a-SiO2 (4.1 OH/nm²), reaction O-[C3H9Si]* + HfCpCl3 → O-Hf(C5H5)Cl2* + [C3H9Si]Cl (HfCpCl3 = trichloro(cyclopentadienyl)hafnium) at a full inhibitor layer of (dimethylamino)trimethylsilane (bound by SiMe3(NMe2) + H* → SiC3H9* + C2H7N; 2.8 per nm²), less one molecule per cell,, lateral cell area 1.45 nm², under 10 Pa of gas | transition-state theory on rev-vdW-DF2//r2SCAN+rVV10 (remark: not checked against measurements; one patch of a glass that a learned potential made; the slab has a lower form; with estimated vibrations) | log10 of the first-order rate constant for reaction of the adsorbed species, in s⁻¹, at 250 °C: -7.2
a-Al2O3 (7.2 OH/nm²), reaction [C2H2N3]* + Mo(CO)6 → [C2H2N3]Mo(CO)5* + CO at a full inhibitor layer of 1,2,4-triazole (bound by triazole + OH* → C2H2N3* + H2O; 2.7 per nm²), lateral cell area 1.11 nm², under 10 Pa of gas | transition-state theory on rev-vdW-DF2//r2SCAN+rVV10 (remark: not checked against measurements; an unconfirmed saddle; one patch of a glass that a learned potential made; the slab has a lower form; with estimated vibrations) | log10 of the first-order rate constant for reaction of the adsorbed species, in s⁻¹, at 250 °C: -2.7
NH2/NH-terminated amorphous Si3N4 (4.3 NH2/nm², 4.3 NH/nm²), reaction [CH3O3S]* + Hf(NMe2)4 → NMe2* + [CH3O3S]Hf(NMe2)3 (Hf(NMe2)4 = tetrakis(dimethylamido)hafnium) at a full inhibitor layer of methanesulfonic acid (bound by MeSO3H + NH2* → CH3SO3* + NH3; 3.4 per nm²), lateral cell area 1.16 nm², under 10 Pa of gas | transition-state theory on optB88-vdW//r2SCAN+rVV10 (remark: not checked against measurements; a higher saddle may lie on the way; an unconfirmed saddle; its edge-sharing tetrahedra may be unusually reactive; one patch of a glass that a learned potential made; the slab has a lower form; with estimated vibrations) | log10 of the first-order rate constant for reaction of the adsorbed species, in s⁻¹, at 250 °C: -22.7
pristine W(110), reaction [S]* + HfCpCl3 → Cl* + [S]Hf(C5H5)Cl2* (HfCpCl3 = trichloro(cyclopentadienyl)hafnium) at a full inhibitor layer of butanethiol (bound by BuSH → C4H9* + S* + ½ H2; 2.7 per nm²), lateral cell area 1.48 nm², under 10 Pa of gas | transition-state theory on rev-vdW-DF2//r2SCAN+rVV10 (remark: not checked against measurements; an unconfirmed saddle; the top may be a constrained point on the way into the layer; with estimated vibrations) | log10 of the first-order rate constant for reaction of the adsorbed species, in s⁻¹, at 250 °C: 4.5
amorphous HfO2 with 6.7 OH per nm², reaction O-H* + HfCp(NMe2)3 → O-Hf(C5H5)(NMe2)2* + HNMe2 (HfCp(NMe2)3 = (cyclopentadienyl)tris(dimethylamido)hafnium) at a full inhibitor layer of hexafluoroacetylacetone (enol) (bound by Hhfac + OH* → C5HO2F6* + H2O; 2.5 per nm²), 1.19 nm² cell, gas at 10 Pa | transition-state theory on HSE06-D3(BJ)//r2SCAN+rVV10 (remark: not checked against measurements; from a constrained structure, not a true saddle; one patch of a glass that a learned potential made; with estimated vibrations) | log10 of the first-order rate constant for reaction of the adsorbed species, in s⁻¹, at 250 °C: -39.4
pristine Ru(0001), reaction [C2H3O2]* + AlMe3 → Me* + [C2H3O2]AlMe2* (AlMe3 = trimethylaluminium) at a full inhibitor layer of acetic acid (bound by AcOH → C2H3O2* + ½ H2; 7.6 per nm²), less one molecule per cell,, lateral cell area 1.57 nm², under 10 Pa of gas | transition-state theory on optB88-vdW//r2SCAN+rVV10 (remark: not checked against measurements; a higher saddle may lie on the way; an unconfirmed saddle; with estimated vibrations) | log10 of the first-order rate constant for reaction of the adsorbed species, in s⁻¹, at 250 °C: 4.4